First-principles data

a single Au adatom on Mo(110) under 3% of biaxial tension / RPBE (remark: not checked against measurements) / adatom migration barrier for hopping in the most favourable direction 0.163 eV